Computed values

Formula; Symmetry; System; Functional; Remark; Isotropic ¹⁷⁷Hf hyperfine coupling a [MHz]; Axial ¹⁷⁷Hf hyperfine coupling b (A∥ = a + 2b) [MHz]
monoclinic HfO2; P21/c; interstitial B, charge -2, spin 1/2, about C1 symmetry, nucleus: Hf with 7 O at 2.12 to 2.34 Å and 1 B at 2.26 Å, 2.26 Å from the atom with the most spin; hybrid DFT (HSE06); "hardly checked against measurements for such a metal; this charge is never the stable one; the orbital term is left out, and may be large; the isotropic part lacks core polarization"; 11.5; 2.62